α-cristobalite SiO2(101) with 4.9 single silanols per nm², band of the antisymmetric Hf-O stretch of OH bonded to Hf (one mode per cell) at the reacting site before the step Hf-O-H* + Hf(NMe2)4 → Hf-O-Hf(NMe2)3* + HNMe2 (earlier: HfCl4 binds at O-H and loses Cl as HCl, then H2O replaces the grafted group's Cl with OH, releasing HCl (three times)), 1.6 nm² cell by rev-vdW-DF2 (remark: such values missed their lab check in r2SCAN+rVV10; less sure, as it couples to atoms that were held) => harmonic vibrational wavenumber ν̃ 534 cm⁻¹